Simulation summary

DFT-r2SCAN run on barium orthotellurate (Ba3TeO6) [R-3] finished: Ba 5p orbital occupancy per atom = 5.9, barycentre of the filled part of the Ba 5p band referenced to the valence band edge Ev = -10.70 eV, Te 5s orbital occupancy per atom = 0.7, barycentre of the filled part of the Te 5s band referenced to the valence band edge Ev = -8.54 eV, Te 5p orbital occupancy per atom = 1.3, barycentre of the filled part of the Te 5p band referenced to the valence band edge Ev = -4.46 eV
DFT-r2SCAN run on Ce2Ru2In3 [Pnma] finished: Ce 5d orbital occupancy per atom = 2.3, barycentre of the filled part of the Ce 5d band referenced to the Fermi energy = -2.54 eV, Ce 4f orbital occupancy per atom = 1.2, barycentre of the filled part of the Ce 4f band referenced to the Fermi energy = -0.98 eV, Ru 4d orbital occupancy per atom = 7.3, barycentre of the filled part of the Ru 4d band referenced to the Fermi energy = -2.17 eV
DFT-r2SCAN run on MoTeO6 [R-3] finished: O 2p orbital occupancy per atom = 4.9, barycentre of the filled part of the O 2p band referenced to the valence band edge Ev = -2.34 eV
DFT-r2SCAN run on La5Cu2Au3Al15 [I4mm] finished: La 5d orbital occupancy per atom = 2.3, barycentre of the filled part of the La 5d band referenced to the Fermi energy = -2.14 eV, La 4f orbital occupancy per atom = 0.1, barycentre of the filled part of the La 4f band referenced to the Fermi energy = -1.63 eV, Cu 3d orbital occupancy per atom = 9.7, barycentre of the filled part of the Cu 3d band referenced to the Fermi energy = -3.58 eV
DFT-r2SCAN run on BaCo4Sn6 [I-42m] finished: Sn 5p orbital occupancy per atom = 2.8, barycentre of the filled part of the Sn 5p band referenced to the Fermi energy = -3.37 eV
r2SCAN+rVV10 run on BaSnP2Se8 [P-3] finished: Se 4p orbital occupancy per atom = 4.5, barycentre of the filled part of the Se 4p band referenced to the valence band edge Ev = -2.42 eV
DFT-r2SCAN run on Gd9Bi5O5 [P4/n] finished: Bi 6p orbital occupancy per atom = 3.8, barycentre of the filled part of the Bi 6p band referenced to the Fermi energy = -2.77 eV, O 2p orbital occupancy per atom = 4.8, barycentre of the filled part of the O 2p band referenced to the Fermi energy = -5.88 eV
r2SCAN+rVV10 run on CsTlSnS3 [P-1] finished: Cs 5p orbital occupancy per atom = 6.0, barycentre of the filled part of the Cs 5p band referenced to the valence band edge Ev = -7.73 eV, Tl 6s orbital occupancy per atom = 1.9, barycentre of the filled part of the Tl 6s band referenced to the valence band edge Ev = -3.85 eV, Tl 6p orbital occupancy per atom = 0.9, Sn 5s orbital occupancy per atom = 1.2
DFT-r2SCAN run on Li2PuZr2Se6 [C2/m] finished: Pu 6d orbital occupancy per atom = 2.1, Pu 5f orbital occupancy per atom = 5.4, barycentre of the filled part of the Pu 5f band referenced to the Fermi energy = -0.92 eV, Zr 4d orbital occupancy per atom = 2.7, Se 4p orbital occupancy per atom = 4.7, barycentre of the filled part of the Se 4p band referenced to the Fermi energy = -3.62 eV
r2SCAN+U run on Mn3Fe2V(PO4)6 [P1] finished: P 3p orbital occupancy per atom = 1.0, barycentre of the filled part of the P 3p band referenced to the valence band edge Ev = -6.27 eV, O 2p orbital occupancy per atom = 5.0, barycentre of the filled part of the O 2p band referenced to the valence band edge Ev = -4.10 eV
DFT-r2SCAN run on Zr2Ti4C3Sb3 [C2/c] finished: Zr 4d orbital occupancy per atom = 3.1, Ti 3d orbital occupancy per atom = 2.9, barycentre of the filled part of the Ti 3d band referenced to the Fermi energy = -2.50 eV, C 2p orbital occupancy per atom = 3.4, barycentre of the filled part of the C 2p band referenced to the Fermi energy = -3.52 eV, Sb 5s orbital occupancy per atom = 1.6
DFT-r2SCAN run on Rb2Pb2Ge2O7 [P-3m1] finished: Ge 4s orbital occupancy per atom = 0.5, barycentre of the filled part of the Ge 4s band referenced to the valence band edge Ev = -6.69 eV, Ge 4p orbital occupancy per atom = 1.0, barycentre of the filled part of the Ge 4p band referenced to the valence band edge Ev = -3.52 eV, O 2p orbital occupancy per atom = 5.0, barycentre of the filled part of the O 2p band referenced to the valence band edge Ev = -1.80 eV